Crystal; System; Theory; Ge–P distance to the 4 nearest P neighbors [Å]; Force constant k of the Ge–P stretch (4 nearest P atoms) [eV/Å²]
indium monophosphide; germanium substituting for indium, charge state +1; DFT (PBEsol); 2.40; 5.4
gallium monophosphide; germanium substituting for gallium, charge state +1; HSE06 hybrid DFT; 2.35; 7.4